We ran GGA-PBEsol on Nb3In in Pm-3n and found that its ρ is 8.995 g/cm³, its mean nearest-neighbour distance is 2.706 Å, its a-axis length is 5.257 Å and its ⟨dNN⟩ (In site, 12-fold coordination) is 2.939 Å. When it is measured, a = 5.303 Å (A15, high-pressure phase).

When 3C-silicon carbide in F-43m (+1% uniaxial strain along [110]) is calculated with GGA-PBEsol, the ρ is 3.200 g/cm³, the mean nearest-neighbour distance is 1.887 Å, the d_min(C–first shell) is 1.887 Å, the longest C–neighbour distance in the first coordination sphere is 1.894 Å and the strain averaged over the two transverse directions is -0.158 %. When unstrained SiC (3C, F-43m) is measured, the density is 3.22 g/cm³ (300 K).